First-principles data

Within HSE, the (010) beta-chromium arsenate surface (top layer a half-occupied layer of Cr, then O, from the bulk band edges) is found to have an electron affinity of 3.24 eV.

Within PBE0, a Cl_O-La_Zr pair in baddeleyite (zirconium dioxide) (remark: the host may rearrange around Cl_O(+3); the host may rearrange around La_Zr(+1)) is found to have a binding energy (positive if they attract) (Cl_O(+3) + La_Zr(+1) → Cl_O–La_Zr(+4)) of 0.90 eV.

Within r²SCAN, neutral V_Zn in 4H-zinc sulphide [P6_3mc, no. 186] (Wyckoff 2b, x = 1/3, y = 2/3, z = 0.25, under zinc-rich conditions) is found to have a unrelaxed formation energy of 4.70 eV.

A Hf_La-O_i pair in hexagonal lanthana was studied in r²SCAN, where its metastable transition level above valence band (+1/0) equals 1.43 eV, its metastable transition level above valence band (0/-1) equals 0.75 eV and its metastable transition level above valence band (-1/-2) equals 4.38 eV.